Calculated properties

DFT (PBEsol) gives CuNi6Ir (P4/mmm, tetragonal) a calculated band gap of 0.00 eV.